First-principles data

Within r2SCAN, WNi4 on CdS(000-1) is found to have an interface energy per unit area of 0.82 J/m2.